Calculated properties

We ran RPBE at r2SCAN's lattice on La on Zr's site next to P on Si's site in ZrSiO4 in I41/amd (charge 0, C2v symmetry, local vibrational mode: the only one) (remark: its lab check passed, but had no case like this; may lie within the host's longitudinal optical band) and found that its harmonic vibrational frequency is 1112 cm⁻¹.
When the band of the skeletal bend at N bonded to two C and Mo (mixed with the skeletal bend at Mo bonded to three N and Si; Mo-N stretch of N bonded to two C and Mo; one mode per cell) at the reacting site after the step Si-H* + Mo(NtBu)2(NMe2)2 → Si-Mo(NtBu)2(NMe2)* + HNMe2 on Si(100)-(2×1), with one H on each dimer atom (1.2 nm² cell) is calculated with DFT-PBEsol (remark: the product may have lower forms; less sure, as it couples to atoms that were held), the harmonic frequency is 315 cm⁻¹.
When substitutional Be on the Ga site paired with an As vacancy in CuAu-I ordered In₀.₅Ga₀.₅As in P4̄m2 (In and Ga in alternate (001) planes (the real alloy is mostly random), charge 0, Cs symmetry, local vibrational mode: the highest of 3, mainly a stretch of As-Be) is calculated with RPBE at r2SCAN's lattice, the harmonic frequency calculated in the 64-atom host supercell with one k-point is 558 cm⁻¹.
When the band of the bend of CH bonded to two C and Ru (mixed with the skeletal bend at CH bonded to two C and Ru; the 6th highest in wavenumber of 7 such; 11 modes per cell) at the reacting site after the step RuCp2 → C10H9Ru* + H* (RuCp2 dissociates at a C-H bond of a ring) on p(2×2)-O on Ir(111) at a quarter monolayer in fcc hollows (cell covering 1.0 square nanometres) is calculated with rev-vdW-DF2 (remark: such values missed their lab check in r2SCAN+rVV10; the product may have lower forms), the intensity-weighted band center in the harmonic approximation is 831 cm⁻¹.
When the band of the rock of CH3 bonded to Mo and Si (the 2nd highest in wavenumber of 3 such; 2 modes per cell) at the reacting site after the step SiHMe3 → SiMe3* + H* on pristine Mo(110) slab (cell covering 1.1 square nanometres) is calculated with rev-vdW-DF2 (remark: such values missed their lab check in r2SCAN+rVV10; the product may have lower forms), the intensity-weighted band center in the harmonic approximation is 735 cm⁻¹.
We ran DFT-r2SCAN on substitutional Be on the Al site paired with substitutional Si on the Al site in wurtzite aluminum nitride in P6₃mc (charge 0, C1 symmetry, local vibrational mode: the 2nd highest of 2, mostly of atoms other than the defect's Si and Be, in a phonon gap) (remark: its lab check passed, but had no case like this) and found that its harmonic vibrational frequency is 593 cm⁻¹.
We ran r2SCAN+rVV10 on the band of the O-H stretch of hydrogen-bonded OH bonded to Ru and Si (one mode per cell) at the reacting site before the step O-H* + O-Ru(EtCp)* → (O)2Ru* + EtCpH (earlier: Ru(EtCp)(dmpd) binds at O-H and loses dmpd as Hdmpd; dmpd = 2,4-dimethylpentadienyl) on amorphous SiO₂ with 4.1 OH/nm² (cell covering 1.5 square nanometres) (remark: such values missed their lab check in r2SCAN+rVV10; one small patch, and a learned potential made the glass) and found that its harmonic frequency is 3409 cm⁻¹ and its harmonic vibrational frequency upon H-to-D isotopic substitution is 2492 cm⁻¹.
We ran RPBE at r2SCAN's lattice on a F interstitial in bixbyite indium(III) oxide in Ia3̄ (charge -1, C3 symmetry, local vibrational mode: the highest of 2, mostly of atoms other than the defect's F, 2-fold degenerate) (remark: its lab check passed, but had no case like this; may lie within the host's longitudinal optical band) and found that its harmonic frequency calculated in the 80-atom host supercell with one k-point is 667 cm⁻¹.
When the band of the skeletal bend at CH bonded to two C and Ru (mixed with the antisymmetric Ru-C stretch of CH bonded to two C and Ru; 3 modes per cell) at the reacting site after the step RuCp2 → C10H9Ru* + H* (RuCp2 dissociates at a C-H bond of a ring) on (2×2)-O/Ru(0001), 0.25 ML in hcp hollow sites (cell covering 1.0 square nanometres) is calculated with rev-vdW-DF2 (remark: such values missed their lab check in r2SCAN+rVV10; the product may have lower forms), the intensity-weighted band center in the harmonic approximation is 575 cm⁻¹.
When the band of the antisymmetric C-H stretch of CH3 bonded to N (the lower in wavenumber of 2 such; 2 modes per cell) at the reacting site before the step O-H* + O-SiMe2(NMe2)* → (O)2SiMe2* + HNMe2 (earlier: SiMe2(NMe2)2 binds at O-H and loses NMe2 as HNMe2) on amorphous InGaZnO₄ with 6.9 OH/nm² (cell covering 1.2 square nanometres) is calculated with rev-vdW-DF2 (remark: such values missed their lab check in r2SCAN+rVV10; one small patch, and a learned potential made the glass), the intensity-weighted band center in the harmonic approximation is 2942 cm⁻¹.
We ran DFT-r2SCAN on B on Ga's site in wurtzite GaN in P63mc (charge +1, C3v symmetry, local vibrational mode: the highest of 6, 2-fold degenerate) and found that its harmonic vibrational frequency is 912 cm⁻¹, its harmonic vibrational frequency ω calculated with the smaller number of displacements used for comparing DFT functionals is 919 cm⁻¹ and its harmonic wavenumber ν̃ after ¹¹B → ¹⁰B isotope substitution of the defect boron atom is 942 cm⁻¹.
When substitutional Cl on the S site paired with substitutional N on the S site in 2H-molybdenum disulphide in P6₃/mmc (2H polytype, at the measured lattice, charge 0, C3v symmetry, local vibrational mode: the 3rd highest of 3, mostly of atoms other than the defect's N, in a phonon gap) is calculated with DFT-PBEsol (remark: its lab check passed, but had no case like this), the harmonic vibrational frequency is 252 cm⁻¹.
We ran HSE06 at r2SCAN's lattice on substitutional Ga on the Zr site paired with substitutional N on the O site in monoclinic zirconium dioxide in P2₁/c (charge +4, at a 3-fold site of O, C1 symmetry, local vibrational mode: the 3rd highest of 3) (remark: its lab check passed, but had no case like this; the structure may be metastable in r2SCAN; may lie within the host's longitudinal optical band) and found that its harmonic vibrational frequency is 864 cm⁻¹.
We ran rev-vdW-DF2 on the band of the symmetric Si-C stretch of CH3 bonded to Si (one mode per cell) at the reacting site after the step SiMe3Cl → SiMe3* + Cl* on bare TiN(100) (cell covering 1.2 square nanometres) (remark: such values missed their lab check in r2SCAN+rVV10; the product may have lower forms) and found that its harmonic frequency is 587 cm⁻¹.
We ran DFT-r2SCAN on substitutional N on the S site paired with substitutional N on the S site in 2H-tungsten disulfide (2H polytype, at the measured lattice, charge 0, Cs symmetry, local vibrational mode: the 5th highest of 8, shared by the defect's N and N) and found that its harmonic vibrational frequency is 573 cm⁻¹ and its harmonic wavenumber ν̃ with both of the defect's nitrogen-14 atoms replaced by nitrogen-15 is 555 cm⁻¹.
We ran r2SCAN+rVV10 on the band of the symmetric Rh-C stretch of C bonded to O and three Rh (mixed with the skeletal bend at Rh bonded to C and 9 Rh; motion of the slab's own bonds; one mode per cell) at the reacting site after the step CoCp(CO)2 → Co(C5H5)(CO)* + CO* on pristine Rh(111) slab (cell covering 1.0 square nanometres) (remark: such values missed their lab check in r2SCAN+rVV10; the product may have lower forms) and found that its harmonic frequency is 391 cm⁻¹ and its harmonic vibrational frequency upon H-to-D isotopic substitution is 391 cm⁻¹.
When the band of the bend of OH bonded to two Hf (the higher in wavenumber of 2 such; 3 modes per cell) at the reacting site before the step N-H* + MoO2Cl2 → N-MoO2Cl* + HCl on aminated m-HfO₂(001) carrying 3.8 μ2-NH₂ and 3.8 μ2-OH per nm² (cell covering 1.1 square nanometres) is calculated with rev-vdW-DF2 (remark: such values missed their lab check in r2SCAN+rVV10), the intensity-weighted band center in the harmonic approximation is 1198 cm⁻¹.
When B on Mg's site next to a vacancy of O in MgO in Fm-3m (charge 0, Cs symmetry, local vibrational mode: the 2nd highest of 2, an asymmetric O-B-O stretch) is calculated with PBEsol at r2SCAN's lattice (remark: its lab check passed, but had no case like this; may lie within the host's longitudinal optical band), the harmonic vibrational frequency is 779 cm⁻¹.
We ran PBEsol at r2SCAN's lattice on Al on Si's site next to interstitial O in 4H-SiC in P63mc (4H polytype, charge 0, Cs symmetry, local vibrational mode: the highest of 2, mainly a stretch of C-O) and found that its harmonic vibrational frequency is 1226 cm⁻¹.
When substitutional Cl on the Se site paired with substitutional Li on the Zn site in zinc-blende ZnSe (charge 0, C3v symmetry, local vibrational mode: the highest of 2, 2-fold degenerate) is calculated with PBEsol at r2SCAN's lattice, the harmonic frequency calculated in the 64-atom host supercell with one k-point is 354 cm⁻¹.
We ran HSE06 at r2SCAN's lattice on an O vacancy paired with a H interstitial in rutile germania (charge +1, C2v symmetry, local vibrational mode: the highest of 3) (remark: the H fills the vacancy) and found that its harmonic vibrational frequency is 1332 cm⁻¹.
We ran DFT-r2SCAN on Hf on Y's site next to Si on Y's site in cubic Y2O3 in Ia-3 (charge -1, C1 symmetry, local vibrational mode: the highest of 2 found about its light atoms, mainly a stretch of O-Si) (remark: its lab check passed, but had no case like this) and found that its harmonic vibrational frequency is 754 cm⁻¹, its harmonic wavenumber for ²⁸Si → ³⁰Si isotopic substitution at the Si atom of the defect is 748 cm⁻¹ and its harmonic LVM frequency with one ¹⁶O located 1.71 Å from the defect Si replaced by ¹⁸O is 729 cm⁻¹.
When substitutional N on the P site paired with a H interstitial in cubic indium phosphide in F4̄3m (charge +1, C3v symmetry, local vibrational mode: the 3rd highest of 4, 2-fold degenerate) is calculated with RPBE at r2SCAN's lattice, the harmonic frequency calculated in the 64-atom host supercell with one k-point is 416 cm⁻¹.
We ran DFT-PBEsol on substitutional N on the Se site paired with substitutional Re on the W site in 2H-tungsten diselenide (2H polytype, at the measured lattice, charge 0, Cs symmetry, local vibrational mode: the highest of 4) and found that its harmonic vibrational frequency is 567 cm⁻¹.